First-principles data

When the splitting of adsorbed NO into nitrogen and oxygen adatoms on the aluminum-terminated (110) face of gamma-phase TiAl is calculated with harmonic transition-state theory on optB88-vdW//rev-vdW-DF2 (remark: the same calculation in rev-vdW-DF2 missed its lab check on barriers; no saddle was found on the path), the log10 of the forward rate coefficient in s⁻¹ at 200 °C is 13.0, the log10 of the forward rate coefficient in s⁻¹ at 300 °C is 13.1, the log10 of the forward rate coefficient in s⁻¹ at 400 °C is 13.1 and the lg(k<sub>rev</sub>/s⁻¹) at 300 °C, site-normalised, unit coverages is -20.2.